First-principles data

Task: estimate the r2SCAN meta-GGA result for Sr15Pd5O24 (space group R32).
Answer: mean Bader charge (Sr) 1.58 e, mean Bader charge (Pd) 1.23 e and mean Bader charge (O) -1.24 e

Q: What does r2SCAN meta-GGA give for Na3Mn2HfS6 (space group C2/m, monoclinic)?
A: The volume is 19.4 Å³/atom.